SnInO3 (space group P-31m, No. 162) by DFT (PBEsol) => lowest optical phonon at the zone centre (negative if imaginary) 96.49 cm⁻¹
Mn2GeSe4 (space group I-42m, No. 121), -2.4% uniaxial strain along [001] by DFT (PBEsol) => lattice constant a 5.602 Å, lattice constant c 10.73 Å, density 4.916 g/cm³, mean distance to the nearest neighbour 2.407 Å, shortest distance from Ge to its first shell of neighbours 2.392 Å, longest distance from Ge to its first shell of neighbours 2.392 Å; vs experiment: unstrained Mn2GeSe4 (orthorhombic): density 5.062 g/cm³ (X-ray density from lattice parameters)
C3Si7 (space group Cm) by r2SCAN meta-GGA => lattice constant a 11.43 Å, lattice constant b 3.298 Å, lattice constant c 8.317 Å, density 2.844 g/cm³, mean distance to the nearest neighbour 1.993 Å, β of the conventional cell 119.9 °
IrMoTaSc (space group F-43m, No. 216), on the lattice of TiTaMoIr by SCAN => calculated band gap 0.00 eV
ordered Hg0.75Zn0.25S0.75Te0.25 (space group Pm, No. 6) by r2SCAN meta-GGA => median energy of the optical transitions 3.644 eV
Pd4Pt3La2 (space group Fmmm, No. 69) by HSE06 hybrid DFT => calculated band gap 0.00 eV
InTe, 2D slab by DFT-LDA => electron affinity 3.96 eV
MgAg7 (space group Fmmm, No. 69) by HSE06 hybrid DFT => lowest optical phonon at the zone centre (negative if imaginary) 66.83 cm⁻¹
CdAu2GeS4 (space group Pmn21, No. 31) by r2SCAN meta-GGA => formation energy -0.31 eV/atom
MnBa2SeO6 (space group P4/mmm, No. 123), on the lattice of Ba2MnTeO6 by HSE06 hybrid DFT => calculated band gap 0.00 eV
TiTa3C3Si (space group R3m) by r2SCAN meta-GGA => formation energy -0.68 eV/atom
AlScIn2O6 (space group C2/m, No. 12) by HSE06+BSE => refractive index at 589 nm with excitons 2.192
Sn2Ni2Ag7Sb (space group P-3m1, No. 164), at 12 GPa by SCAN => density of states within about 0.4 eV of the Fermi level 0.319 states/eV per atom
V5MnB8 (space group C2, No. 5), -1.5% biaxial strain in the (100) plane, other dimensions held by PET-OMat-S (machine-learned potential) => energy relative to the unstrained cell 8.783 meV/atom, mean in-plane stress, positive in tension -11.49 GPa
Ni2CoPt12 (space group I4/m, No. 87) by PBEsol+DMFT => largest lasting moment of a d shell in the paramagnet 1.554 μB, largest instantaneous moment of a d shell 1.883 μB, mass enhancement of the quasiparticles 1.720
Cu2Au3Sn (space group Cmmm) by DFT (PBEsol) => elastic Debye temperature 170.0 K